Relaxed structures from a DFT study of Cr on Si's site at the Si core of the Frank partial of vacancy type in SiC (P63mc)

They can include metastable forms and reference structures, such as a clean host or a free molecule. Learned potentials proposed many of the starting structures, and made any amorphous part.

The defect in the dipole's cell (C360CrSi359, net moment 2 μB), relaxed in r2SCAN:
720
Lattice="15.9459 -19.0004 0.0069 16.0182 19.0004 0.1043 0 0 12.3107" pbc="T T T"
C 15.935 -9.074 0.032
Si 19.473 -8.435 0.048
C 14.196 -6.489 0.05
C 21.252 -8.997 0.052
Si 24.798 -8.041 0.065
C 19.48 -6.547 0.07
Si 15.982 -5.93 0.067
Si 21.235 -5.866 0.073
C 16.032 -4.059 0.101
C 21.251 -4 0.09
C 10.711 -3.708 0.066
Si 17.796 -3.438 0.105
Si 12.55 -3.337 0.101
C 17.876 -1.564 0.142
Si 21.347 -0.916 0.13
C 8.989 2.863 0.119
C 19.482 3.426 0.141
Si 21.236 4.003 0.125
Si 16.03 4.058 0.146
C 10.689 5.603 0.115
Si 7.117 5.745 0.066
C 16.009 5.931 0.119
C 21.271 5.859 0.099
Si 12.457 6.374 0.117
Si 17.769 6.574 0.111
C 7.126 7.653 0.065
C 12.468 8.253 0.096
C 17.768 8.466 0.09
Si 10.659 8.681 0.087
Si 15.991 9.079 0.09
C 10.662 10.563 0.067
C 12.694 -1.511 0.182
Si 10.982 -0.871 0.233
Si 16.134 -0.935 0.154
C 16.126 0.931 0.183
C 21.232 0.913 0.242
Si 14.389 1.55 0.202
Si 19.512 1.556 0.189
C 14.293 3.41 0.158
Si 10.734 3.744 0.152
C 11.045 0.917 0.291
Si 9.225 1.023 0.396
Si 6.355 0.231 1.224
C 4.493 -0.357 1.348
C 25.245 0.445 1.337
C 8 -3.317 1.407
C 2.628 -2.901 1.448
Si 4.457 -2.305 1.42
Si 0.788 0.324 1.431
C 16.782 -16.753 1.474
C 18.617 -14.2 1.522
C 13.23 -14.04 1.506
Si 15.028 -13.489 1.517
Si 20.405 -13.519 1.549
C 15.04 -11.571 1.545
C 9.727 -11.106 1.521
Si 13.283 -10.826 1.539
C 7.945 -8.388 1.503
Si 11.513 -8.149 1.54
C 6.165 -5.674 1.478
Si 7.971 -5.224 1.463
Si 24.223 -1.098 1.523
C 30.892 -0.306 1.547
Si 27.169 0.549 1.507
C 6.349 2.285 1.48
Si 2.663 2.878 1.472
C 20.401 -11.589 1.575
Si 18.607 -10.997 1.563
C 18.598 -9.096 1.581
C 13.265 -8.932 1.556
C 23.924 -8.748 1.602
Si 16.83 -8.457 1.577
Si 22.118 -8.306 1.596
C 16.845 -6.567 1.602
C 22.118 -6.436 1.609
C 11.52 -6.266 1.557
Si 18.611 -5.936 1.612
Si 13.34 -5.833 1.591
Si 23.864 -5.708 1.602
C 18.649 -4.062 1.638
C 13.4 -3.983 1.635
C 23.843 -3.885 1.6
Si 15.184 -3.418 1.645
Si 20.399 -3.403 1.638
Si 9.818 -3.011 1.608
Si 25.497 -2.973 1.592
C 29.109 -2.932 1.575
C 27.361 2.521 1.572
Si 29.183 3.026 1.583
Si 8.038 3.306 1.632
Si 23.872 3.762 1.592
C 8.029 5.217 1.618
C 23.928 5.627 1.598
Si 25.747 5.991 1.609
Si 9.776 6.096 1.646
Si 20.414 6.511 1.64
C 9.796 7.98 1.628
Si 7.981 8.373 1.606
C 15.123 8.423 1.633
C 20.417 8.393 1.622
Si 23.994 8.721 1.612
Si 13.329 8.941 1.631
Si 18.655 9.079 1.625
C 13.319 10.841 1.61
C 18.641 10.977 1.607
Si 11.51 11.298 1.604
Si 22.203 11.416 1.603
Si 16.858 11.634 1.606
C 11.496 13.214 1.593
C 16.841 13.556 1.587
Si 13.217 14.089 1.586
Si 18.639 14.174 1.579
Si 14.971 16.755 1.562
C 15.28 -1.554 1.691
C 20.498 -1.541 1.675
Si 13.552 -0.916 1.719
Si 18.735 -0.936 1.685
C 18.697 0.93 1.734
Si 16.958 1.563 1.722
C 11.68 3.32 1.703
C 16.894 3.44 1.688
C 22.073 3.371 1.66
Si 13.41 3.989 1.693
Si 18.638 4.06 1.679
C 13.371 5.841 1.66
C 18.64 5.934 1.653
Si 15.125 6.537 1.655
C 9.952 -1.18 1.801
C 13.57 0.926 1.751
Si 11.83 1.506 1.805
Si 22.109 1.528 1.767
C 8.766 -0.069 2.044
C 7.283 -0.559 2.61
Si 7.181 -2.51 2.901
Si 3.566 0.306 2.92
C 14.04 -16.692 3.012
Si 15.872 -16.098 3.019
Si 12.374 -13.307 3.049
Si 8.847 -7.85 3.042
C 8.833 -5.95 3.02
Si 5.313 -4.947 3.009
C 5.346 -3.002 2.97
C 1.719 -0.324 2.959
Cr 24.421 1.128 2.976
C 3.586 2.237 3.002
Si 5.404 2.908 3.028
C 15.912 -14.173 3.05
Si 17.712 -13.556 3.064
C 17.716 -11.637 3.094
C 12.379 -11.39 3.073
Si 15.941 -10.97 3.088
Si 21.264 -10.886 3.122
Si 10.634 -10.574 3.063
C 15.935 -9.074 3.109
C 21.252 -8.996 3.129
C 10.599 -8.68 3.072
Si 14.178 -8.367 3.101
Si 19.474 -8.434 3.126
Si 24.798 -8.041 3.142
C 14.197 -6.489 3.127
C 19.483 -6.544 3.147
C 24.799 -6.168 3.14
Si 15.983 -5.93 3.144
Si 10.662 -5.572 3.095
Si 26.52 -5.267 3.137
C 10.71 -3.708 3.144
Si 23.002 -3.308 3.141
C 26.491 -3.333 3.131
Si 28.16 -2.329 3.11
C 23.186 -1.389 3.128
C 28.061 -0.268 3.061
Si 29.962 0.357 3.084
C 24.676 3.068 3.121
Si 26.521 3.291 3.122
C 5.382 4.871 3.08
C 26.593 5.23 3.144
Si 7.117 5.745 3.144
Si 23.077 6.324 3.144
C 7.126 7.653 3.143
C 23.076 8.201 3.149
C 10.662 10.563 3.145
C 21.304 10.847 3.145
C 15.974 10.982 3.148
Si 14.174 11.553 3.145
Si 19.539 11.587 3.142
C 14.147 13.494 3.127
C 19.529 13.508 3.122
Si 15.929 14.189 3.122
C 15.903 16.118 3.102
Si 17.728 16.751 3.089
Si 21.239 -5.863 3.151
C 16.033 -4.059 3.178
C 21.261 -3.992 3.169
Si 17.797 -3.437 3.183
Si 12.55 -3.337 3.178
C 17.878 -1.563 3.219
Si 16.136 -0.935 3.231
Si 21.375 -0.909 3.214
C 8.989 2.863 3.197
C 14.295 3.41 3.236
C 19.492 3.426 3.222
Si 10.734 3.745 3.23
Si 21.248 3.992 3.212
Si 16.032 4.058 3.225
C 10.688 5.604 3.193
C 16.01 5.931 3.197
C 21.276 5.851 3.18
Si 12.457 6.374 3.195
Si 17.77 6.573 3.189
C 12.467 8.253 3.174
C 17.768 8.465 3.167
Si 10.659 8.681 3.165
Si 21.322 8.956 3.156
Si 15.991 9.079 3.168
C 12.693 -1.511 3.259
Si 10.982 -0.871 3.31
C 16.129 0.93 3.262
C 21.31 0.926 3.329
Si 14.392 1.55 3.28
Si 19.549 1.561 3.273
C 11.045 0.917 3.369
Si 9.224 1.023 3.474
Si 6.355 0.231 4.301
C 4.493 -0.357 4.425
Si 7.971 -5.224 4.541
C 7.999 -3.317 4.484
C 2.628 -2.901 4.526
Si 4.457 -2.305 4.498
Si 0.79 0.324 4.509
Si 2.664 2.878 4.55
C 16.783 -16.753 4.552
C 18.617 -14.2 4.599
C 13.232 -14.039 4.584
Si 15.03 -13.488 4.594
Si 20.406 -13.519 4.626
C 15.041 -11.57 4.622
C 9.729 -11.102 4.599
Si 18.607 -10.996 4.64
Si 13.283 -10.825 4.615
C 13.265 -8.932 4.633
C 7.945 -8.387 4.58
Si 11.513 -8.149 4.617
C 11.52 -6.266 4.634
C 6.165 -5.673 4.556
C 30.895 -0.306 4.626
C 25.351 0.382 4.591
Si 27.226 0.523 4.602
C 6.349 2.285 4.558
Si 14.973 16.756 4.639
C 20.401 -11.588 4.652
C 18.598 -9.096 4.658
C 23.924 -8.748 4.679
Si 16.83 -8.457 4.654
Si 22.118 -8.306 4.673
C 16.846 -6.567 4.68
C 22.118 -6.437 4.687
Si 18.612 -5.936 4.689
Si 13.34 -5.833 4.668
Si 23.865 -5.712 4.68
C 18.651 -4.062 4.715
C 13.399 -3.983 4.713
C 23.846 -3.89 4.68
Si 15.184 -3.418 4.723
Si 20.402 -3.401 4.714
Si 9.818 -3.011 4.686
Si 25.504 -2.991 4.679
C 29.111 -2.933 4.652
C 20.503 -1.537 4.748
Si 24.254 -1.116 4.672
C 27.372 2.515 4.655
Si 29.188 3.026 4.662
Si 8.038 3.306 4.709
Si 23.875 3.792 4.663
C 8.029 5.217 4.696
C 23.93 5.644 4.678
C 13.371 5.841 4.738
C 18.641 5.933 4.731
Si 25.751 5.997 4.684
Si 9.776 6.096 4.723
Si 15.125 6.537 4.732
Si 20.416 6.509 4.718
C 9.796 7.98 4.706
Si 7.981 8.373 4.684
C 15.123 8.423 4.711
C 20.417 8.392 4.699
Si 23.994 8.722 4.689
Si 13.328 8.941 4.708
Si 18.655 9.079 4.702
C 13.319 10.842 4.687
C 18.642 10.977 4.685
Si 11.51 11.299 4.681
Si 22.202 11.416 4.681
Si 16.858 11.634 4.683
C 11.496 13.215 4.669
C 16.841 13.556 4.664
Si 13.218 14.089 4.663
Si 18.639 14.175 4.657
C 15.28 -1.554 4.768
Si 13.552 -0.916 4.796
Si 18.74 -0.936 4.759
C 13.57 0.926 4.828
C 18.714 0.929 4.807
Si 16.968 1.563 4.796
C 11.68 3.32 4.78
C 16.898 3.439 4.766
C 22.087 3.365 4.761
Si 13.41 3.99 4.77
Si 18.642 4.058 4.76
C 9.951 -1.18 4.878
Si 11.83 1.506 4.881
Si 22.188 1.524 4.911
C 8.765 -0.069 5.122
C 7.283 -0.559 5.688
C 5.346 -3.002 6.047
Si 7.181 -2.51 5.978
C 1.719 -0.324 6.038
Si 3.566 0.306 5.998
Si 24.536 1.264 5.969
C 14.044 -16.692 6.092
Si 15.874 -16.097 6.097
C 15.913 -14.172 6.128
Si 17.712 -13.556 6.142
Si 12.381 -13.299 6.127
Si 10.636 -10.57 6.14
C 10.6 -8.678 6.15
Si 8.847 -7.849 6.119
C 8.833 -5.949 6.097
Si 5.313 -4.946 6.087
C 3.586 2.238 6.08
Si 5.404 2.908 6.105
C 17.717 -11.637 6.172
C 12.382 -11.385 6.151
Si 15.941 -10.97 6.166
Si 21.264 -10.886 6.2
C 15.935 -9.074 6.186
C 21.252 -8.997 6.207
Si 14.178 -8.367 6.179
Si 19.473 -8.435 6.204
Si 24.798 -8.042 6.22
C 14.197 -6.489 6.204
C 19.481 -6.547 6.225
C 24.8 -6.17 6.218
Si 15.983 -5.93 6.221
Si 21.236 -5.866 6.229
Si 10.662 -5.572 6.173
Si 26.524 -5.27 6.218
C 21.254 -3.999 6.247
C 10.71 -3.708 6.221
Si 22.993 -3.32 6.221
C 26.499 -3.34 6.215
Si 28.167 -2.333 6.191
C 23.158 -1.425 6.207
C 28.09 -0.273 6.152
Si 29.973 0.355 6.17
C 24.696 3.089 6.193
Si 26.548 3.323 6.2
C 5.383 4.871 6.158
C 26.6 5.245 6.22
Si 7.117 5.745 6.222
Si 23.074 6.331 6.223
C 7.126 7.653 6.22
C 23.076 8.206 6.227
C 17.768 8.465 6.245
Si 10.659 8.681 6.242
Si 21.321 8.958 6.234
Si 15.991 9.079 6.245
C 10.663 10.563 6.222
C 21.304 10.848 6.222
C 15.974 10.982 6.226
Si 14.174 11.553 6.222
Si 19.538 11.588 6.22
C 14.147 13.494 6.205
C 19.529 13.508 6.2
Si 15.929 14.189 6.2
C 15.904 16.118 6.181
Si 17.728 16.751 6.167
C 16.033 -4.059 6.255
Si 17.797 -3.437 6.259
Si 12.55 -3.337 6.256
C 17.878 -1.563 6.293
C 12.693 -1.511 6.336
Si 16.137 -0.935 6.306
Si 21.367 -0.913 6.297
C 16.132 0.93 6.334
C 8.989 2.863 6.274
C 14.295 3.409 6.313
C 19.493 3.424 6.303
Si 10.734 3.745 6.307
Si 21.248 3.994 6.296
Si 16.032 4.057 6.301
C 10.688 5.604 6.27
C 16.01 5.93 6.274
C 21.275 5.854 6.26
Si 12.457 6.374 6.272
Si 17.77 6.573 6.266
C 12.468 8.253 6.251
Si 10.982 -0.871 6.387
C 11.044 0.917 6.445
C 21.303 0.919 6.423
Si 14.393 1.55 6.354
Si 19.555 1.555 6.357
Si 9.224 1.023 6.551
Si 6.355 0.231 7.379
C 4.493 -0.356 7.503
C 16.784 -16.753 7.63
C 6.165 -5.673 7.633
Si 7.971 -5.223 7.618
C 8 -3.317 7.562
C 2.628 -2.901 7.604
Si 4.457 -2.305 7.576
Si 0.792 0.324 7.589
C 25.268 0.457 7.567
C 6.349 2.285 7.635
Si 2.664 2.878 7.628
C 18.617 -14.2 7.677
C 13.233 -14.038 7.661
Si 15.031 -13.488 7.672
Si 20.406 -13.519 7.704
C 15.041 -11.57 7.699
C 20.401 -11.589 7.73
C 9.73 -11.098 7.676
Si 18.607 -10.997 7.718
Si 13.285 -10.823 7.694
C 18.598 -9.097 7.736
C 13.265 -8.931 7.711
Si 16.829 -8.457 7.732
C 7.945 -8.385 7.658
Si 11.513 -8.148 7.695
C 11.52 -6.265 7.712
Si 13.34 -5.833 7.746
C 29.113 -2.935 7.733
Si 24.231 -1.104 7.719
C 30.901 -0.306 7.708
Si 27.197 0.528 7.664
C 27.368 2.52 7.731
Si 29.189 3.026 7.739
Si 23.877 3.802 7.745
C 11.497 13.212 7.75
C 16.841 13.557 7.742
Si 13.218 14.087 7.743
Si 18.639 14.175 7.734
Si 14.975 16.755 7.719
C 23.924 -8.748 7.757
Si 22.118 -8.307 7.751
C 16.844 -6.568 7.757
C 22.118 -6.438 7.764
Si 18.61 -5.937 7.767
Si 23.866 -5.713 7.759
C 18.647 -4.063 7.792
C 13.399 -3.983 7.79
C 23.846 -3.893 7.758
Si 15.184 -3.418 7.8
Si 20.397 -3.404 7.792
Si 9.818 -3.011 7.764
Si 25.499 -2.978 7.754
C 15.28 -1.554 7.843
C 20.493 -1.542 7.827
Si 18.734 -0.937 7.837
Si 8.038 3.306 7.787
C 16.895 3.439 7.843
C 22.091 3.362 7.839
Si 13.41 3.989 7.847
Si 18.64 4.058 7.837
C 8.029 5.217 7.773
C 23.931 5.648 7.751
C 13.371 5.841 7.815
C 18.639 5.934 7.808
Si 25.753 6.003 7.763
Si 9.777 6.096 7.801
Si 15.124 6.537 7.809
Si 20.413 6.512 7.795
C 9.797 7.98 7.784
Si 7.982 8.373 7.761
C 15.123 8.423 7.788
C 20.416 8.394 7.776
Si 23.994 8.725 7.767
Si 13.329 8.941 7.786
Si 18.654 9.08 7.779
C 13.319 10.841 7.765
C 18.641 10.978 7.762
Si 11.511 11.297 7.76
Si 22.202 11.417 7.759
Si 16.858 11.634 7.761
Si 13.552 -0.916 7.872
C 13.57 0.926 7.903
C 18.702 0.929 7.883
Si 16.962 1.563 7.872
C 11.68 3.32 7.857
C 9.952 -1.18 7.956
Si 11.83 1.506 7.958
Si 22.173 1.517 8.019
C 8.766 -0.069 8.2
C 7.284 -0.559 8.766
Si 24.473 1.28 9.03
C 5.347 -3.002 9.125
Si 7.182 -2.509 9.056
C 1.72 -0.324 9.117
Si 3.567 0.306 9.077
C 14.041 -16.692 9.169
Si 15.873 -16.098 9.175
C 15.913 -14.173 9.206
Si 17.712 -13.556 9.22
Si 12.381 -13.298 9.204
C 17.716 -11.637 9.25
C 12.383 -11.384 9.228
Si 15.941 -10.97 9.244
Si 10.636 -10.569 9.219
C 10.6 -8.677 9.228
Si 8.847 -7.849 9.198
C 8.833 -5.949 9.175
Si 5.313 -4.946 9.165
C 28.063 -0.271 9.22
Si 29.962 0.356 9.243
C 3.586 2.237 9.158
Si 5.404 2.908 9.183
C 5.383 4.871 9.236
Si 17.729 16.751 9.246
Si 21.264 -10.886 9.277
C 15.935 -9.074 9.264
C 21.252 -8.997 9.285
Si 14.177 -8.367 9.257
Si 19.473 -8.435 9.281
Si 24.798 -8.043 9.298
C 14.196 -6.489 9.282
C 19.481 -6.547 9.303
C 24.8 -6.172 9.297
Si 15.982 -5.93 9.299
Si 21.235 -5.867 9.306
Si 10.662 -5.572 9.251
Si 26.522 -5.269 9.295
C 16.031 -4.06 9.333
C 21.253 -4.001 9.324
C 10.711 -3.708 9.299
Si 17.794 -3.438 9.337
Si 12.551 -3.337 9.333
Si 22.991 -3.318 9.295
C 26.494 -3.339 9.29
Si 28.16 -2.333 9.267
C 23.152 -1.422 9.275
C 24.695 3.098 9.263
Si 26.543 3.325 9.278
C 26.6 5.248 9.297
C 10.689 5.603 9.348
Si 7.117 5.745 9.299
C 21.273 5.855 9.335
Si 23.073 6.332 9.3
Si 12.457 6.374 9.35
Si 17.768 6.574 9.343
C 7.126 7.653 9.298
C 23.075 8.206 9.304
C 12.468 8.252 9.329
C 17.767 8.466 9.322
Si 10.659 8.68 9.32
Si 21.321 8.959 9.311
Si 15.991 9.079 9.323
C 10.663 10.561 9.3
C 21.304 10.849 9.3
C 15.974 10.982 9.304
Si 14.174 11.552 9.301
Si 19.538 11.588 9.298
C 14.148 13.494 9.284
C 19.529 13.508 9.277
Si 15.929 14.188 9.279
C 15.904 16.117 9.26
C 17.872 -1.565 9.37
C 12.694 -1.511 9.414
Si 16.133 -0.935 9.384
Si 21.356 -0.913 9.373
C 16.124 0.93 9.41
Si 14.389 1.55 9.431
Si 19.533 1.554 9.435
C 8.989 2.863 9.352
C 14.292 3.41 9.39
C 19.488 3.424 9.379
Si 10.734 3.744 9.385
Si 21.244 3.995 9.37
Si 16.029 4.058 9.378
C 16.009 5.931 9.351
Si 10.983 -0.871 9.465
C 11.045 0.917 9.523
C 21.265 0.916 9.506
Si 9.225 1.023 9.629
Si 6.356 0.231 10.457
C 8 -3.317 10.64
C 4.493 -0.357 10.581
C 25.248 0.464 10.61
C 16.782 -16.753 10.708
C 13.231 -14.038 10.738
Si 15.03 -13.489 10.749
C 7.944 -8.386 10.737
C 6.165 -5.673 10.711
Si 7.971 -5.223 10.696
C 2.629 -2.901 10.682
Si 4.458 -2.305 10.654
Si 0.788 0.324 10.666
Si 27.178 0.531 10.736
C 6.349 2.285 10.713
Si 2.664 2.877 10.705
C 18.617 -14.2 10.755
Si 20.405 -13.519 10.782
C 15.041 -11.57 10.777
C 20.401 -11.589 10.808
C 9.73 -11.099 10.754
Si 18.607 -10.997 10.796
Si 13.284 -10.823 10.772
C 18.598 -9.097 10.814
C 13.265 -8.931 10.789
C 23.924 -8.748 10.835
Si 16.829 -8.458 10.81
Si 22.118 -8.307 10.829
Si 11.513 -8.148 10.774
C 16.844 -6.568 10.835
C 22.117 -6.438 10.842
C 11.52 -6.266 10.79
Si 18.609 -5.938 10.844
Si 13.34 -5.833 10.824
Si 23.865 -5.712 10.835
C 23.843 -3.892 10.834
Si 9.819 -3.011 10.841
Si 25.495 -2.975 10.83
C 29.11 -2.933 10.81
Si 24.224 -1.101 10.784
C 30.892 -0.306 10.783
C 27.363 2.52 10.806
Si 29.185 3.025 10.817
Si 23.874 3.803 10.819
C 23.93 5.649 10.827
Si 25.752 6.003 10.841
Si 7.982 8.373 10.839
Si 23.993 8.723 10.845
C 13.319 10.841 10.843
C 18.641 10.978 10.84
Si 11.51 11.298 10.837
Si 22.202 11.417 10.837
Si 16.858 11.634 10.839
C 11.496 13.213 10.827
C 16.841 13.556 10.82
Si 13.217 14.089 10.82
Si 18.639 14.174 10.812
Si 14.972 16.755 10.796
C 18.645 -4.065 10.87
C 13.399 -3.983 10.868
Si 15.184 -3.418 10.878
Si 20.394 -3.407 10.868
C 15.28 -1.553 10.923
C 20.484 -1.547 10.902
Si 18.726 -0.937 10.913
Si 16.949 1.563 10.949
Si 8.038 3.306 10.865
C 11.68 3.32 10.936
C 16.89 3.44 10.919
C 22.085 3.365 10.91
Si 13.41 3.989 10.925
Si 18.634 4.06 10.911
C 8.029 5.217 10.851
C 13.371 5.841 10.893
C 18.638 5.935 10.885
Si 9.777 6.096 10.879
Si 15.125 6.537 10.888
Si 20.412 6.514 10.871
C 9.797 7.98 10.861
C 15.123 8.423 10.866
C 20.416 8.395 10.853
Si 13.329 8.941 10.864
Si 18.654 9.08 10.857
C 9.952 -1.18 11.034
Si 13.552 -0.916 10.951
C 13.57 0.926 10.982
C 18.68 0.927 10.958
Si 11.83 1.506 11.036
Si 22.155 1.517 11.077
C 8.766 -0.069 11.277
C 7.284 -0.559 11.843
Si 7.182 -2.51 12.134
Si 24.457 1.276 12.1
C 14.038 -16.692 12.246
Si 5.314 -4.946 12.242
C 5.347 -3.002 12.203
C 1.718 -0.324 12.193
Si 3.566 0.306 12.154
C 3.586 2.237 12.235
Si 15.871 -16.098 12.252
C 15.912 -14.173 12.284
Si 17.711 -13.556 12.298
Si 12.378 -13.3 12.282
C 17.716 -11.637 12.328
C 12.382 -11.386 12.306
Si 15.941 -10.97 12.322
Si 10.635 -10.572 12.297
C 10.599 -8.679 12.306
Si 14.177 -8.367 12.335
Si 8.847 -7.85 12.275
C 8.833 -5.95 12.253
Si 10.662 -5.572 12.329
Si 28.156 -2.33 12.344
C 23.14 -1.423 12.342
C 28.05 -0.268 12.297
Si 29.956 0.356 12.32
Si 5.404 2.908 12.261
C 24.692 3.093 12.332
C 5.382 4.871 12.313
C 15.903 16.117 12.336
Si 17.728 16.751 12.322
Si 21.264 -10.886 12.355
C 24.799 -6.169 12.375
Si 26.521 -5.268 12.371
Si 22.987 -3.317 12.369
C 26.493 -3.339 12.365
Si 26.536 3.322 12.353
C 26.598 5.244 12.375
Si 23.074 6.324 12.38
C 23.076 8.202 12.383
Si 21.322 8.957 12.39
C 21.304 10.848 12.378
C 15.974 10.982 12.381
Si 14.174 11.553 12.378
Si 19.538 11.588 12.376
C 14.147 13.494 12.361
C 19.529 13.508 12.355
Si 15.929 14.188 12.356
